First-principles data

With TM, we obtain for substitutional gallium on the selenium site (site 1 of 2) in SeS2 (selenium disulphide) (space group P1) (1 in every 12 substituted) a total magnetic moment per cell of 1 μ_B and a largest on-site spin moment of 0.185 μ_B.
Calculations on substitutional gallium on the manganese site in Bi2CaMn2 (space group P-3m1) (1 in every 12 substituted) with r2SCAN+rVV10 yield a total magnetic moment per cell of 5.976 μ_B and a largest on-site spin moment of 4.486 μ_B.
With DFT (PBEsol), we obtain for a neutral copper interstitial in Al4As4InSb (space group R3m) (40 atoms per supercell) (remark: doubtful: the moment doesn't fit the electron count, so bands are partly filled on this k-mesh) a total magnetic moment per cell of 0.629 μ_B and a largest on-site spin moment of 0.097 μ_B.
Calculations on substitutional tantalum on the scandium site (site 1 of 2) in cubic scandium(III) oxide (space group Ia-3) (1 in every 16 substituted) with DFT (PBEsol) (remark: doubtful) yield a total magnetic moment per cell of 1.906 μ_B.
With DFT (PBEsol), we obtain for substitutional chlorine on the sulfur site (site 3 of 4) in AgS2 (space group Cc) (1 in every 32 substituted) a total magnetic moment per cell of 1 μ_B and a largest on-site spin moment of 0.220 μ_B.
Calculations on substitutional selenium on the chlorine site in ClPrTe (space group P4/nmm) (Se doping level: 25%) with hybrid DFT (HSE06) (remark: doubtful: the k-mesh, or the interpolation on it, may be too coarse) yield a total magnetic moment per cell of 7.75 μ_B.
With r2SCAN+D3(BJ), we obtain for As substituting for O in Ba2ZrSnO6 (space group Fm-3m) (1 in 24) a total magnetic moment per cell of 1 μ_B and a largest on-site spin moment of 0.364 μ_B.
Calculations on a neutral tin-on-sodium antisite defect (site 2 of 2) in CdCl6Na2Sn (space group R3) (30 atoms per supercell) with DFT (LDA) (remark: doubtful) yield a total magnetic moment per cell of 0.000 μ_B.
With DFT (r2SCAN), we obtain for substitutional indium on the silicon site (site 2 of 2) in α-trisilicon tetranitride (1 in every 12 substituted) a total magnetic moment per cell of 1 μ_B and a largest on-site spin moment of 0.219 μ_B.
Calculations on a neutral oxygen vacancy (next to 1 Fe) in FFeO3Sr2 (space group I4mm) (28 atoms per supercell) with DFT (PBEsol) (remark: doubtful: the moment doesn't fit the electron count, so bands are partly filled on this k-mesh) yield a total magnetic moment per cell of 1.111 μ_B and a largest on-site spin moment of 3.157 μ_B.
Calculations on a neutral potassium vacancy in CaH4KRb (space group I4mm) (35 atoms per supercell) with DFT (PBEsol) yield a total magnetic moment per cell of 0.999 μ_B and a largest on-site spin moment of 0.060 μ_B.
With DFT (LDA), we obtain for a neutral fluorine vacancy (site 4 of 6) in Ag3F12Sb (space group P-1) (32 atoms per supercell) (remark: doubtful) a total magnetic moment per cell of 0.281 μ_B and a largest on-site spin moment of 0.057 μ_B.
Calculations on a neutral hafnium vacancy (site 1 of 2) in GeHf3O8 (space group P2/m) (24 atoms per supercell) with DFT (PBEsol) yield a total magnetic moment per cell of 4 μ_B and a largest on-site spin moment of 0.756 μ_B.
With r2SCAN+D3(BJ)-ATM, we obtain for a neutral sulfur vacancy (site 1 of 3) in Cs2S3TeY2 (space group P3m1) (32 atoms per supercell) a total magnetic moment per cell of 0.000 μ_B and a largest on-site spin moment of 0.000 μ_B.
With mBEEF, we obtain for a neutral Cl vacancy (site 2 of 2) in MoO2Cl2 (space group Cc) (30-atom cell) a total magnetic moment per cell of 1 μ_B and a largest on-site spin moment of 0.680 μ_B.
Calculations on W substituting for Ta in LaLu2TaO7 (space group Cmcm) (1 in 4) with DFT (r2SCAN) yield a total magnetic moment per cell of 1 μ_B.
Calculations on substitutional boron on the germanium site in clinoenstatite-type magnesium metagermanate (1 in every 8 substituted) with TM yield a total magnetic moment per cell of 1 μ_B and a largest on-site spin moment of 0.630 μ_B.
With DFT (r2SCAN), we obtain for a neutral aluminum vacancy (4-fold site) in AlGaS3 (space group P1) (30 atoms per supercell) a total magnetic moment per cell of 0.999 μ_B and a largest on-site spin moment of 0.375 μ_B.
With DFT (LDA), we obtain for Fe substituting for Zn (site 2 of 2) in HZn2BO4 (space group P21) (1 in 8) a total magnetic moment per cell of 4.027 μ_B and a largest on-site spin moment of 3.381 μ_B.
Calculations on substitutional lithium on the tin site in O8SiSn6 (space group I-4m2) (1 in every 12 substituted) with r2SCAN+rVV10 (remark: doubtful: the moment doesn't fit the electron count, so bands are partly filled on this k-mesh) yield a total magnetic moment per cell of 0.555 μ_B and a largest on-site spin moment of 0.035 μ_B.
Calculations on substitutional mercury on the indium site in GaInSe2 (space group Pmma) (1 in every 8 substituted) with rVV10 (remark: doubtful: the moment doesn't fit the electron count, so bands are partly filled on this k-mesh) yield a total magnetic moment per cell of 0.551 μ_B and a largest on-site spin moment of 0.035 μ_B.
With DFT (r2SCAN), we obtain for substitutional scandium on the zirconium site in Cs2ZrO3 (cesium metazirconate) (space group Cmcm) (1 in every 6 substituted) a total magnetic moment per cell of 1 μ_B and a largest on-site spin moment of 0.682 μ_B.
Calculations on a neutral aluminum vacancy (site 3 of 3) in Al5InP6 (space group C222) (24 atoms per supercell) with DFT (LDA) (remark: doubtful: the moment doesn't fit the electron count, so bands are partly filled on this k-mesh) yield a total magnetic moment per cell of 0.785 μ_B and a largest on-site spin moment of 0.225 μ_B.
With r2SCAN+D3(BJ), we obtain for substitutional tellurium on the chlorine site (site 2 of 3) in Cl3N3Ti (space group P-1) (1 in every 12 substituted) a total magnetic moment per cell of 1 μ_B and a largest on-site spin moment of 0.562 μ_B.
Calculations on substitutional phosphorus on the oxygen site in ZrGeO4 (zirconium orthogermanate) (space group I4_1/amd) (1 in every 24 substituted) with DFT (PBEsol) yield a total magnetic moment per cell of 1 μ_B and a largest on-site spin moment of 0.336 μ_B.
Calculations on substitutional gold on the zinc site in N6Zn (space group C2) (Au doping level: 12.5%) with TASK yield a total magnetic moment per cell of 0.998 μ_B and a largest on-site spin moment of 0.413 μ_B.
Calculations on a neutral lithium-on-iron antisite defect in Ac2FeLiO6 (space group Fm-3m) (40 atoms per supercell) with TASK (remark: not the ground state) yield a total magnetic moment per cell of 4.997 μ_B and a largest on-site spin moment of 2.851 μ_B.
Calculations on substitutional radium on the potassium site (site 2 of 2) in Cl6K2NaSb (space group R3) (1 in every 8 substituted) with DFT (r2SCAN) yield a total magnetic moment per cell of 1 μ_B and a largest on-site spin moment of 0.135 μ_B.
With hybrid DFT (HSE06), we obtain for a neutral Ti interstitial in ZrTiGe4O12 (space group C2) (36-atom cell) (remark: doubtful: two programs disagree under PBEsol) a total magnetic moment per cell of 0.000 μ_B.
With r2SCAN+rVV10, we obtain for substitutional carbon on the nitrogen site (site 3 of 4) in InN4Sc3 (space group Cmmm) (1 in every 16 substituted) (remark: doubtful: the moment doesn't fit the electron count, so bands are partly filled on this k-mesh) a total magnetic moment per cell of 0.630 μ_B and a largest on-site spin moment of 0.273 μ_B.
Calculations on Pd substituting for Li in Li2O (space group Fm-3m) (1 in 32) with TASK yield a total magnetic moment per cell of 1.001 μ_B and a largest on-site spin moment of 0.640 μ_B.
Calculations on substitutional manganese on the molybdenum site in wolframite-type magnesium molybdate (space group P2/c) (1 in every 4 substituted) with DFT (PBEsol) yield a total magnetic moment per cell of 1 μ_B and a largest on-site spin moment of 0.954 μ_B.